alpha-lithium amide / r2SCAN meta-GGA / Pugh's ductility index (B/G) 1.74 / longitudinal wave speed cL 6.44 km/s / shear sound velocity 3.68 km/s / average elastic wave velocity vm 4.09 km/s / Debye temperature θD 613 K / minimum lattice thermal conductivity 1.9 W/m·K